Calculated properties

| crystal | symmetry | case | functional | remark | result |
|---|---|---|---|---|---|
| RhAl | #221 | vacancy-mediated Mo diffusion, on Al's site, paired with a vacancy of Al | r2SCAN | - | net Bader charge of the Mo atom in the transition state 0.92 e; transition-state molybdenum magnetic moment 1.39 Bohr magnetons; saddle-point relaxation volume 6.0 Å^3; nearest molybdenum-rhodium distance at the transition state 2.34 Å |
| aqueous cleavage of the Si-C bond of Si(OH)2-CH2 in the ring Si(OH)2CH2(SiH2CH2) (a cluster model of SiC or SiCO) by water | - | 3 further explicit waters, in pure water, an alternative to the lowest path found, associative path | ωB97M-V/SMD//B3LYP-D4 | this method missed its lab check | Δ‡G at 25 °C (greatest increase from the reactants or any preceding local minimum) 126.9 kJ mol⁻¹ |
| elementary step SiH2F2* → SiH2F* + F* at the Si/Ti-terminated (0001) surface of Ti5Si3 | - | - | harmonic transition-state theory on optB88-vdW//rev-vdW-DF2 | the same calculation in rev-vdW-DF2 missed its lab check on barriers; the program warned about an electronic state; the barrier may be too low, as DFT didn't follow the whole path | 200 °C forward rate constant, log10(k/s⁻¹) 10.4; 300 °C forward rate constant, log10(k/s⁻¹) 10.9; 400 °C forward rate constant, log10(k/s⁻¹) 11.2; log10 of the reverse rate coefficient in s⁻¹ per surface site at 300 °C, for unit coverages of the reacting species 1.6; log10 of the reactive sticking coefficient at 300 °C 0.0 |
| substrate-free ZrO2 film 6 cation layers thick, cut parallel to the (001) plane of the monoclinic P21/c crystal | - | 2×1 cell, bare, doped with 2 Nd for Zr and 1 O vacancy per 54 Å² cell, dopants in the middle layers | r2SCAN+rVV10 | not checked against measurements; the doped film is only metastable | mean Nd ECoN 7.1; avg. bond length (Nd) 2.407 Å; mean Bader charge qB of neodymium 2.17 e; minimum Nd–Nd separation 4.90 Å; distance from the O vacancy to the nearest Nd atom 2.19 Å; average change in host bond vectors far from the dopant sites 0.15 Å |
| zinc-blende CdTe | - | In atom occupying a Cd lattice site paired with a H interstitial (In_{Cd}–H_{i}), charge 0, C3v symmetry, local vibrational mode: the highest of 3, mainly a stretch of In-H | r2SCAN | - | 1D anharmonic fundamental frequency along this mode 1549 cm^-1; anharmonic v = 0 → 2 transition wavenumber 3045 cm^-1; anharmonic fundamental frequency with H replaced by D 1111 cm^-1; anharmonic H/D frequency ratio 1.395; relative frequency shift due to anharmonicity Δν_anh/ν_harm -3.4 % |
| Ru(0001)-(1×1)-H with H in all fcc hollows | - | C atom (bonded to 3 H and C; one of 4 alike) of intact adsorbed SiH2(NEt2)2, coverage 0.63 per nm² | r2SCAN ΔSCF on r2SCAN+rVV10 geometries | its lab check passed, but had no case like this; at best metastable, as a reacted form is lower | C 1s binding energy (referenced to the Fermi level, calibrated to one measured line) 284.64 eV |
| α-Al2O3 | R-3c | Si on Al's site next to interstitial O, charge -1, C1 symmetry, atom: the defect's Si, with 6 O as neighbours | r2SCAN | - | highest local vibrational mode (LVM) frequency with only this atom allowed to move 662 cm^-1; Einstein-oscillator wavenumber ν̃_E for one atom vibrating along its second-stiffest axis in an otherwise rigid lattice 512 cm^-1; Einstein-oscillator wavenumber ν̃_E for one atom vibrating along its axis of smallest force constant in an otherwise rigid lattice 465 cm^-1 |
| β-Si3N4 | P63/m | interstitial Rh, charge 0, spin 1/2, about C1 symmetry, nucleus: N with 3 Si at 1.75 Å, 2.58 Å from the atom with the most spin | HSE06 | - | isotropic part of the nitrogen-14 hyperfine tensor 7.30 MHz; dipolar hyperfine coupling T of ¹⁴N (A∥ = A_iso + 2T) 1.50 MHz; ¹⁴N NQCC -1.62 MHz; nuclear quadrupole coupling asymmetry η 0.09; site spin magnetisation (Voronoi-cell integration) 0.029 electrons; net s-electron spin within the atom's projector augmented-wave sphere 0.003 electrons |
| amorphous ZrF4 | - | reaction Zr(CO)* + CO(g) → Zr(CO)2* at a top Zr atom (originally bonded to 6 F), 1.39 nm² cell | HSE06-D3(BJ)//r2SCAN+rVV10 | not checked against measurements; one site of one small amorphous model | reaction energy of the ligand's uptake -0.33 eV |
| gaseous PdCl2(tmeda) | - | name: dichloro(tetramethylethylenediamine)palladium | ωB97X-D3(BJ) | - | center–ligand internuclear distance R(Pd–Cl) 2.269 Å; center–ligand internuclear distance R(Pd–N) 2.106 Å; ∠Cl–Pd–Cl 92 deg; narrowest Cl–Pd–N angle 91 deg; maximum bond angle θ(Cl-Pd-N) 176 deg; ∠N–Pd–N 86 deg |
| rock salt GaN with Mg on 12.5% of the cation sites and Ge on 12.5% of the cation sites | - | stress-free, one quasi-random Ga36Mg6Ge6N48 cell | HSE06 on r2SCAN+rVV10 geometries | this method missed its lab check | calculated energy gap (counting any defect levels) 2.07 eV |
| GaAl3P4 | P-43m | interstitial Pt, an ordered alloy | r2SCAN with HSE06 band edges | a lower state may be missing; such peaks were too low in GaN | luminescence band maximum for radiative capture of an electron by the defect with charge +1 1.37 eV |
| *SiHF → *SiF + *H on Mo5Si3(110) (Si-terminated) | - | - | r2SCAN+rVV10//rev-vdW-DF2 | the same calculation in rev-vdW-DF2 missed its lab check; the barrier may be too low, as DFT didn't follow the whole path | forward activation barrier from the adsorbed reactant 0.46 eV |
| clean Mo(110) | - | Si atom (in SiH2; bonded to 2 H, and to 4 Mo of the surface) of reacted SiH3Cl (split into SiH2 (on Mo), H (on Mo) and Cl (on Mo)), coverage 0.89 per nm² | r2SCAN on r2SCAN+rVV10 geometries | other products may be lower | initial-state Bader charge of Si (no core hole) 0.68 e; Si Bader charge (core-hole state, incl. hole charge) -0.12 e; Bader electron gain ΔN of the adsorbate in response to core ionization (overestimates the transferred charge) 1.19 |
| aqueous [Cr(NO3)(OH)(H2O)4]⁺ | - | octahedral, quartet, ligand bound by 1 O; ligand, in any protonation state: nitrate | B3LYP-D4/C-PCM with no outer waters | a structure keeps a stray imaginary mode | harmonic wavenumber of the highest-frequency mode 3798 cm^-1 |
| H-terminated Si(111) (one H per surface Si atom) | - | ordered monolayer of the alkene C13H24 (Si-H* + R-CH=CH2 → Si-CH2CH2R*, R = undec-10-enyl), 3.13 molecules per nm², 2 per cell | r2SCAN+rVV10 on rev-vdW-DF2 geometries | this kind of calculation missed its lab check; such changes were mostly too negative | vacuum level shift ΔE_vac on coating, excluding band bending -0.48 eV |
| anatase TiO2 with 1 In for Ti and 1 Sb for Ti in 16 formula units | - | lowest arrangement found, stress-free, space group P1, the ideal anatase cell's axes a ≤ b | r2SCAN+rVV10 | not checked against measurements | a-axis lattice constant 3.792 Å; length of lattice vector b 3.803 Å; unit cell parameter c 9.680 Å; volume per f.u. 34.91 Å^3; max. cell-angle deviation from 90° 0.1 deg |
| a-Ru45Al30N25 | - | melt-quenched, atoms at rest | r2SCAN + Kubo-Greenwood on PBEsol geometries | this method missed its lab check on glasses; its elements have begun to separate, so it may depend on the cell's size; not fully relaxed; a learned potential made the glass | residual resistivity 262 μΩ cm |
| the reaction CCOH* → CCO* + H* on Al/Cu-terminated η2-CuAl(001) (axes b < c < a) | - | - | harmonic transition-state theory on RPBE//rev-vdW-DF2 | - | 200 °C forward rate constant, log10(k/s⁻¹) 6.6; 300 °C forward rate constant, log10(k/s⁻¹) 7.7; 400 °C forward rate constant, log10(k/s⁻¹) 8.5; log10 of the reverse rate coefficient in s⁻¹ per surface site at 300 °C, for unit coverages of the reacting species -1.2 |
| thermal ALD of HfN on Hf/N-terminated HfN(100) from Hf(N(CH3)2)3Cp, then NH3 | - | doses: 10 Pa for 2 s then 100 Pa for 10 s, with 5 s purges | a mean-field microkinetic model on r2SCAN+rVV10//rev-vdW-DF2 (worse than guessing on published processes) | this model missed its lab check; the model lacks some of a nitride's states, so a lack of growth may be false; growth from the precursor alone may be false; the model has no sink for the precursor's carbon, so any that stays limits growth; saturation is unsure, as dense layers rebuild the surface; no growth of HfN; that may be false, as this functional puts deposition too far uphill | net Hf GPC at 100 °C 0.00 atoms/nm²; net N GPC at 100 °C 0.00 atoms/nm² |
| the gas-phase ligand exchange BBr3 + AlI3 → BBr2I + AlBrI2 | - | - | PBE0-D3(BJ)//ωB97X-D3(BJ) | not checked against measurements | relative enthalpy ΔH of the singlet TS in step 2 of 2 at 298 K (separated reactants as zero) -23.8 kJ mol⁻¹ |
| WO3 | #14 | Ni interstitial (Ni_{i}) | HSE06 | a lower state may be missing; this method missed its lab check on levels | ZPL (e⁻ capture at q = +3) 1.85 eV; Franck-Condon shift dFC for capture of an electron by a center of charge +3 2.12 eV |
| diamond-cubic Ge | - | substitutional Hg atom (Hg_{Ge}), at the measured lattice, charge -1, spin 1/2, about Cs symmetry, nucleus: Ge with 3 Ge at 2.42 to 2.43 Å and 1 Hg at 2.50 Å, 4.13 Å from the atom with the most spin | PBEsol on HSE06 geometries | probably depends on the cell's size; sensitive to the k-mesh | site spin magnetisation (Voronoi-cell integration) 0.007 electrons |
| m-HfO2 | - | Si atom occupying a Hf lattice site paired with a Si atom occupying a Hf lattice site (Si_{Hf}–Si_{Hf}), charge -1, spin 1/2, about C1 symmetry | DD-PBE0 on HSE06 geometries | this charge is never the stable one | total spin population on the Hf atoms 0.03 electrons; total spin population on the O atoms 0.36 electrons; total spin population on the Si atoms 0.61 electrons |